Calculated properties

Formula & Case & Functional & Remark & Result \\
\hline
CH$_{3}$OH* → CH$_{3}$* + OH* on CO/Rh(211) (CO precoverage = 9.4 nm⁻²) & supercell area of 1.07 nm² & RPBE//rev-vdW-DF2 & the reactant is unbound in this method, so this means little & activation barrier from the adsorbed reactant 2.30 eV \\
the reaction Ru(C2H5)Cp(CO)2* → Ru(C2H5)Cp(CO)* + CO* on Ru(10-15) precovered with 8.9 O per nm² & 1.69 nm² cell & optB88-vdW//rev-vdW-DF2 & the same calculation in rev-vdW-DF2 missed its lab check on clean surfaces' barriers; the layer rearranges into a higher form than its reference, and a lower one may exist; the layer has a lower arrangement that the search missed; the barrier may be too high, as the path starts above the reactants' lowest state; the search may have missed a lower arrangement of the layer & activation barrier from the adsorbed reactant 0.63 eV \\
adsorbed Ir(acac)(CO)$_{2}$ → adsorbed Ir(CO)$_{2}$ + adsorbed acac on Ir(111) pre-covered by CH$_{3}$ at 6.2 nm⁻² & 1.61 nm² cell, acac: acetylacetonate & r²SCAN+rVV10//rev-vdW-DF2 & the same calculation in rev-vdW-DF2 missed its lab check on clean surfaces' barriers; DFT didn't follow the whole path & activation barrier from the adsorbed reactant 1.85 eV; energy of the transition state relative to the gas-phase reactant -0.51 eV; energy of the transition state less that on the clean surface, both relative to the gas 1.89 eV \\
the reaction HCHO* → CH2* + O* on Mo(110) precovered with 2.3 (Cp) per nm² & 1.75 nm² cell & RPBE//rev-vdW-DF2 & - & activation barrier from the adsorbed reactant 0.50 eV; reverse activation barrier from the separately adsorbed products 1.94 eV \\
surface reaction CpH_ads → Cp_ads + H_ads on NiAl(100) with Al termination & - & optB88-vdW//rev-vdW-DF2 & the same calculation in rev-vdW-DF2 missed its lab check & activation barrier from the adsorbed reactant 1.18 eV; energy of the transition state relative to the gas-phase reactant -1.59 eV \\